Computed values

At the r2SCAN+rVV10 level, monoclinic Ag2NCl3 (C2/m, #12) shows an electron band mass of 4.30 m0.
At the r²SCAN level, Ni12PtSb3 (P4/mmm) shows an ω_p of 2.38 eV, a v_F,rms of 1.69 ×10⁵ m/s, a product of resistivity and mean free path of 19.6 ×10⁻¹⁶ Ω m², a minimum unscreened plasma frequency of 1.76 eV, a plasma frequency along the direction where it is highest of 2.64 eV and a product of resistivity and electron mean free path along the most favourable axis of 16.0 ×10⁻¹⁶ Ω m².
According to r²SCAN, monoclinic K3NaTc2O8 (C2/m, #12) has a modulus of the technetium nuclear quadrupole coupling e²Qq/h of 41.8 MHz and a highest nuclear quadrupole resonance frequency of technetium of 6.93 MHz.
According to r2SCAN+U+rVV10, triclinic C8H18N2O12Se2V2 (P-1, #2) has an electron effective mass m* (in-plane) of 22 m0, a m*_DOS (electrons) of 18 m0, an effective conduction band density of states (300 K) of 1.9e+21 cm^-3, an energy difference from the first conduction band to the next with the same spin of 0.02 eV, a m_h* of 17 m0 and a m_h* (∥ layers) of 11 m0.
According to r2SCAN shifted to the HSE06 gap + spin-orbit coupling, rhombohedral Na3Pa3UN8 (R-3m, #166) has an ordinary refractive index at 589 nm of 2.68 and an index of refraction along c at a wavelength of 589 nm of 2.13.
According to r²SCAN, hexagonal LiNdGe (P-62m, #189) has a cell volume per atom of 22.4 Å³ per atom.
According to r²SCAN, monoclinic Y3Al2Sn4 (C2/m, #12) has a V_zz(Al) of 1.77 ×10²¹ V/m², an Al quadrupolar asymmetry parameter η_Q of 0.65, a modulus of the aluminum nuclear quadrupole coupling e²Qq/h of 6.28 MHz and a highest nuclear quadrupole resonance frequency of aluminum of 1.76 MHz.
According to r2SCAN+U, NaCoPO4 (P21/c) has an energy above hull (E_hull) of 8 meV per atom and a mass per unit volume of 3.04 g/cm³.